Simulation summary

Calculations on SiGe in Imm2 (-1.6% uniaxial strain along [100]) with DFT (PBEsol) yield a longest distance from Ge to its first shell of neighbours of 2.424 Å and a mean transverse strain of 0.322 %.

Calculations on BaSi₂ in P6/mmm (at p = 2 GPa) with RPBE yield a density of states within about 0.2 eV of the Fermi level of 0.633 states/eV per atom.

With PBE+D3(BJ), we obtain for InAl3P2As2 in Pm a hole mass (harmonic mean over directions) of 0.227 m_e.

Calculations on La₂AlRuO₆ in R3̄ with DFT (PBEsol) (remark: doubtful: it includes the strain energy of another functional's geometry) yield a formation energy of -2.75 eV/atom.

With SevenNet-0 (machine-learned potential), we obtain for Mg₂Zn₃O₅ in Cm (under biaxial strain of -1.5% in the (001) plane) an energy relative to the unstrained cell of 2.458 meV/atom and a mean in-plane stress, positive in tension of -2.146 GPa.

Calculations on K₆ZnS₄ in P6₃mc with DFT (PBE) (remark: doubtful) yield a hole mass (harmonic mean over directions) of 1.379 m_e.

Calculations on LiAgSe in F4̄3m with DFT (PBEsol) yield a Poisson's ratio (Hill average) of 0.342, a longitudinal speed of sound in a polycrystal of 3.781 km/s, a transverse speed of sound in a polycrystal of 1.855 km/s and an elastic Debye temperature of 231.1 K.

With r2SCAN+SOC, we obtain for Pd₅AuSn₂ in Amm2 a density of states within about 0.2 eV of the Fermi level of 0.357 states/eV per atom.

With DFT (PBE), we obtain for Hf₂GeSiO₈ in I4̄ (under biaxial strain of +1% in the (100) plane) (remark: doubtful) a mean electron effective mass of 1.20 m_e.

With PET-OMAD-S (machine-learned potential), we obtain for LiOsCa₂O₆ in Fm3̄m (at p = 6 GPa) a volume of 10.5 Å³/atom.

Calculations on Si₂P₂O in Cmc2₁ (under biaxial strain of +2% in the (001) plane) with DFT (PBE) yield a calculated smallest direct gap of 1.875 eV.

With PBE+D3(BJ), we obtain for Sn₄S₃SeTe₄ in P3m1 (+3.6% [112̄0]/[11̄00] shear strain) (remark: doubtful: the average over energy may be far from the value at the Fermi level itself, and can even change the other way) a density of states within about 0.4 eV of the Fermi level of 0.397 states/eV per atom.